With MVS, we obtain for Fr₂Mn₂BrCl₅ (space group Amm2, No. 38) (+2.4% uniaxial strain parallel to [100]) (remark: not the ground state) a maximum site-projected spin moment of 4.547 μB.